First-principles data

substitutional Na on the Zr site in amorphous Zr<sub>41</sub>Si<sub>11</sub>N<sub>48</sub> (avg. over sites) was studied in PBEsol on r²SCAN geometries (remark: not checked against measurements; a learned potential made the glass; other atoms move most in some hops; some hops don't start from their lowest state; sites were chosen for an easy hop of the host's atom), where its activation barrier for a jump into an adjacent vacant Zr site equals 0.42 eV. substitutional Sb on the Zr site in amorphous ZrB<sub>2</sub> (avg. over sites) was studied in PBEsol on r²SCAN geometries (remark: not checked against measurements; a learned potential made the glass; sites were chosen for an easy hop of the host's atom), where its activation barrier for a jump into an adjacent vacant Zr site equals 1.00 eV.